According to r2SCAN+rVV10, MnSrBaTe3 (space group Cmcm) has a zz component of the Ba electric-field-gradient tensor in its principal axis system of -4.85 ×10²¹ V/m², a Ba-site field-gradient asymmetry parameter of 0.05, a magnitude of the Ba quadrupole coupling constant of 27.7 MHz, a max. NQR freq. (Ba) of 13.8 MHz, a zz component of the Sr electric-field-gradient tensor in its principal axis system of 1.10 ×10²¹ V/m² and a Sr-site field-gradient asymmetry parameter of 0.74. At the r²SCAN level, AgLiCs2F6 (space group P-3m1) shows a zz component of the Cs electric-field-gradient tensor in its principal axis system of 4.67 ×10²¹ V/m², a Cs-site field-gradient asymmetry parameter of 0.00, a magnitude of the Cs quadrupole coupling constant of 0.387 MHz, a max. NQR freq. (Cs) of 0.083 MHz, a zz component of the Li electric-field-gradient tensor in its principal axis system of 0.122 ×10²¹ V/m² and a Li-site field-gradient asymmetry parameter of 0.00. According to r²SCAN, In5Rh2Y4 (space group P2/m) has a zz component of the Rh electric-field-gradient tensor in its principal axis system of 12.4 ×10²¹ V/m² and a Rh-site field-gradient asymmetry parameter of 0.54. According to r²SCAN, Zn2CuNiLa (space group Imm2) has a zz component of the La electric-field-gradient tensor in its principal axis system of -2.92 ×10²¹ V/m², a La-site field-gradient asymmetry parameter of 0.99, a magnitude of the La quadrupole coupling constant of 14.6 MHz, a max. NQR freq. (La) of 2.79 MHz, a zz component of the Ni electric-field-gradient tensor in its principal axis system of -3.04 ×10²¹ V/m² and a Ni-site field-gradient asymmetry parameter of 0.06. According to r2SCAN+rVV10, InTlCl2 (space group Amm2) has a zz component of the Tl electric-field-gradient tensor in its principal axis system of 6.85 ×10²¹ V/m², a Tl-site field-gradient asymmetry parameter of 0.11, a zz component of the In electric-field-gradient tensor in its principal axis system of -9.47 ×10²¹ V/m², an In-site field-gradient asymmetry parameter of 0.19, a magnitude of the In quadrupole coupling constant of 177 MHz and a max. NQR freq. (In) of 29.4 MHz. At the r²SCAN level, SnGa2Au4Sr (space group R-3m) shows a zz component of the Sr electric-field-gradient tensor in its principal axis system of -0.54 ×10²¹ V/m², a Sr-site field-gradient asymmetry parameter of 0.00, a magnitude of the Sr quadrupole coupling constant of 3.96 MHz, a max. NQR freq. (Sr) of 0.661 MHz, a zz component of the Ga electric-field-gradient tensor in its principal axis system of 10.3 ×10²¹ V/m² and a Ga-site field-gradient asymmetry parameter of 0.00. At the r²SCAN level, Ag2Mg3Ba (space group C2/m) shows a zz component of the Ba electric-field-gradient tensor in its principal axis system of -4.82 ×10²¹ V/m², a Ba-site field-gradient asymmetry parameter of 0.16, a magnitude of the Ba quadrupole coupling constant of 27.5 MHz and a max. NQR freq. (Ba) of 13.8 MHz. At the r²SCAN level, GaRh2BaAs (space group I4mm) shows a zz component of the Ba electric-field-gradient tensor in its principal axis system of -12.6 ×10²¹ V/m², a Ba-site field-gradient asymmetry parameter of 0.00, a magnitude of the Ba quadrupole coupling constant of 71.9 MHz, a max. NQR freq. (Ba) of 35.9 MHz, a zz component of the Rh electric-field-gradient tensor in its principal axis system of -0.70 ×10²¹ V/m² and a Rh-site field-gradient asymmetry parameter of 0.73. At the r2SCAN+rVV10 level, Zn2Au2Ba3Sb4 (space group P-3m1) shows a zz component of the Zn electric-field-gradient tensor in its principal axis system of -0.60 ×10²¹ V/m², a Zn-site field-gradient asymmetry parameter of 0.00, a magnitude of the Zn quadrupole coupling constant of 1.77 MHz and a max. NQR freq. (Zn) of 0.531 MHz. According to r2SCAN+rVV10, InLi2RbBr6 (space group R-3) has a zz component of the Rb electric-field-gradient tensor in its principal axis system of -3.37 ×10²¹ V/m², a Rb-site field-gradient asymmetry parameter of 0.00, a magnitude of the Rb quadrupole coupling constant of 10.9 MHz, a max. NQR freq. (Rb) of 5.44 MHz, a zz component of the Li electric-field-gradient tensor in its principal axis system of 0.006 ×10²¹ V/m² and a Li-site field-gradient asymmetry parameter of 0.00. At the r²SCAN level, PtZn2Ga (space group C2/m) shows a zz component of the Ga electric-field-gradient tensor in its principal axis system of 8.05 ×10²¹ V/m², a Ga-site field-gradient asymmetry parameter of 0.42, a magnitude of the Ga quadrupole coupling constant of 33.3 MHz and a max. NQR freq. (Ga) of 17.1 MHz. At the r2SCAN+rVV10 level, C10H5F3N4S (space group P-1) shows a zz component of the S electric-field-gradient tensor in its principal axis system of 19.5 ×10²¹ V/m², a S-site field-gradient asymmetry parameter of 1, a magnitude of the S quadrupole coupling constant of 32.7 MHz and a max. NQR freq. (S) of 18.9 MHz. At the r2SCAN+rVV10 level, AgGdBaSeS2 (space group Cmcm) shows a zz component of the Ag electric-field-gradient tensor in its principal axis system of 3.91 ×10²¹ V/m², an Ag-site field-gradient asymmetry parameter of 0.85, a zz component of the Ba electric-field-gradient tensor in its principal axis system of 1.78 ×10²¹ V/m², a Ba-site field-gradient asymmetry parameter of 0.49, a magnitude of the Ba quadrupole coupling constant of 10.2 MHz and a max. NQR freq. (Ba) of 5.28 MHz. According to r²SCAN, Co13Ni2 (space group P-1) has a zz component of the Ni electric-field-gradient tensor in its principal axis system of 0.46 ×10²¹ V/m², a Ni-site field-gradient asymmetry parameter of 0.65, a magnitude of the Ni quadrupole coupling constant of 1.82 MHz and a max. NQR freq. (Ni) of 0.973 MHz. At the r2SCAN+rVV10 level, C4H10Al3FNO13P3 (space group P-1) shows a zz component of the N electric-field-gradient tensor in its principal axis system of -2.14 ×10²¹ V/m², a N-site field-gradient asymmetry parameter of 0.44, a magnitude of the N quadrupole coupling constant of 1.06 MHz, a max. NQR freq. (N) of 0.912 MHz, a zz component of the F electric-field-gradient tensor in its principal axis system of -6.77 ×10²¹ V/m² and a F-site field-gradient asymmetry parameter of 0.55. According to r2SCAN+rVV10, C5H5BrClN (space group Pca2_1) has a zz component of the N electric-field-gradient tensor in its principal axis system of 2.80 ×10²¹ V/m², a N-site field-gradient asymmetry parameter of 0.40, a magnitude of the N quadrupole coupling constant of 1.38 MHz, a max. NQR freq. (N) of 1.17 MHz, a zz component of the Br electric-field-gradient tensor in its principal axis system of 81.0 ×10²¹ V/m² and a Br-site field-gradient asymmetry parameter of 0.13. At the r²SCAN level, ZnAuCu14 (space group Amm2) shows a zz component of the Zn electric-field-gradient tensor in its principal axis system of -2.06 ×10²¹ V/m², a Zn-site field-gradient asymmetry parameter of 0.39, a magnitude of the Zn quadrupole coupling constant of 6.09 MHz and a max. NQR freq. (Zn) of 1.77 MHz. At the r²SCAN level, ordered Hf0.25Ti0.75Mn2 (space group P3m1) shows a zz component of the Hf electric-field-gradient tensor in its principal axis system of -5.55 ×10²¹ V/m², a Hf-site field-gradient asymmetry parameter of 0.13, a magnitude of the Hf quadrupole coupling constant of 452 MHz and a max. NQR freq. (Hf) of 96.7 MHz. At the r²SCAN level, Sn4CuPd3Ba2 (space group P-4m2) shows a zz component of the Ba electric-field-gradient tensor in its principal axis system of 2.56 ×10²¹ V/m², a Ba-site field-gradient asymmetry parameter of 0.02, a magnitude of the Ba quadrupole coupling constant of 14.6 MHz, a max. NQR freq. (Ba) of 7.32 MHz, a zz component of the Cu electric-field-gradient tensor in its principal axis system of 0.83 ×10²¹ V/m² and a Cu-site field-gradient asymmetry parameter of 0.00. According to r2SCAN+rVV10, Sn3AgK3Se8 (space group P4/nbm) has a zz component of the Ag electric-field-gradient tensor in its principal axis system of -0.87 ×10²¹ V/m² and an Ag-site field-gradient asymmetry parameter of 0.00. According to r²SCAN, ZnTi4C2S (space group P-6m2) has a zz component of the Zn electric-field-gradient tensor in its principal axis system of -10.4 ×10²¹ V/m², a Zn-site field-gradient asymmetry parameter of 0.00, a magnitude of the Zn quadrupole coupling constant of 30.6 MHz, a max. NQR freq. (Zn) of 9.17 MHz, a zz component of the C electric-field-gradient tensor in its principal axis system of 0.27 ×10²¹ V/m² and a C-site field-gradient asymmetry parameter of 0.00. According to r²SCAN, Pd2LaF11 (space group I4/mcm) has a zz component of the La electric-field-gradient tensor in its principal axis system of 6.77 ×10²¹ V/m², a La-site field-gradient asymmetry parameter of 0.00, a magnitude of the La quadrupole coupling constant of 33.7 MHz and a max. NQR freq. (La) of 7.22 MHz. According to r²SCAN, Zn3NiSr3 (space group C2/m) has a zz component of the Ni electric-field-gradient tensor in its principal axis system of -1.20 ×10²¹ V/m², a Ni-site field-gradient asymmetry parameter of 0.35, a magnitude of the Ni quadrupole coupling constant of 4.70 MHz and a max. NQR freq. (Ni) of 2.40 MHz. According to r2SCAN+U, K2MnSe2O6 (space group R-3m) has a zz component of the K electric-field-gradient tensor in its principal axis system of -0.84 ×10²¹ V/m², a K-site field-gradient asymmetry parameter of 0.00, a magnitude of the K quadrupole coupling constant of 1.23 MHz, a max. NQR freq. (K) of 0.615 MHz, a zz component of the Mn electric-field-gradient tensor in its principal axis system of -1.02 ×10²¹ V/m² and a Mn-site field-gradient asymmetry parameter of 0.01. At the r²SCAN level, K2InGaO4 (space group I-4) shows a zz component of the In electric-field-gradient tensor in its principal axis system of 7.65 ×10²¹ V/m², an In-site field-gradient asymmetry parameter of 0.00, a magnitude of the In quadrupole coupling constant of 143 MHz, a max. NQR freq. (In) of 23.8 MHz, a zz component of the Ga electric-field-gradient tensor in its principal axis system of 4.15 ×10²¹ V/m² and a Ga-site field-gradient asymmetry parameter of 0.00. At the r²SCAN level, CoIr2Ga3 (space group P4/mmm) shows a zz component of the Co electric-field-gradient tensor in its principal axis system of 1.36 ×10²¹ V/m², a Co-site field-gradient asymmetry parameter of 0.00, a magnitude of the Co quadrupole coupling constant of 13.8 MHz and a max. NQR freq. (Co) of 2.97 MHz. According to r2SCAN+rVV10, C32H22F10N2O6 (space group P-1) has a zz component of the N electric-field-gradient tensor in its principal axis system of -5.40 ×10²¹ V/m², a N-site field-gradient asymmetry parameter of 0.56, a magnitude of the N quadrupole coupling constant of 2.67 MHz and a max. NQR freq. (N) of 2.37 MHz. According to r²SCAN, NiEuGe2 (space group Cmcm) has a zz component of the Eu electric-field-gradient tensor in its principal axis system of 4.93 ×10²¹ V/m², a Eu-site field-gradient asymmetry parameter of 0.32, a magnitude of the Eu quadrupole coupling constant of 108 MHz, a max. NQR freq. (Eu) of 31.7 MHz, a zz component of the Ni electric-field-gradient tensor in its principal axis system of -1.88 ×10²¹ V/m² and a Ni-site field-gradient asymmetry parameter of 0.94. According to r²SCAN, BiSn2Mg4 (space group P2_1/m) has a zz component of the Bi electric-field-gradient tensor in its principal axis system of 60.7 ×10²¹ V/m², a Bi-site field-gradient asymmetry parameter of 0.17, a magnitude of the Bi quadrupole coupling constant of 619 MHz and a max. NQR freq. (Bi) of 103 MHz. According to r²SCAN, RhTi6As2 (space group P-62m) has a zz component of the Rh electric-field-gradient tensor in its principal axis system of 19.6 ×10²¹ V/m², a Rh-site field-gradient asymmetry parameter of 0.00, a zz component of the As electric-field-gradient tensor in its principal axis system of 1.50 ×10²¹ V/m², an As-site field-gradient asymmetry parameter of 0.00, a magnitude of the As quadrupole coupling constant of 11.2 MHz and a max. NQR freq. (As) of 5.62 MHz. At the r2SCAN+rVV10 level, C16H19BrN2O2 (space group P2_1) shows a zz component of the Br electric-field-gradient tensor in its principal axis system of 75.0 ×10²¹ V/m², a Br-site field-gradient asymmetry parameter of 0.12, a magnitude of the Br quadrupole coupling constant of 560 MHz and a max. NQR freq. (Br) of 280 MHz. At the r2SCAN+rVV10 level, C10H12BrNO2 (space group P2_1) shows a zz component of the N electric-field-gradient tensor in its principal axis system of -6.77 ×10²¹ V/m², a N-site field-gradient asymmetry parameter of 0.45, a magnitude of the N quadrupole coupling constant of 3.34 MHz, a max. NQR freq. (N) of 2.89 MHz, a zz component of the Br electric-field-gradient tensor in its principal axis system of 74.3 ×10²¹ V/m² and a Br-site field-gradient asymmetry parameter of 0.08.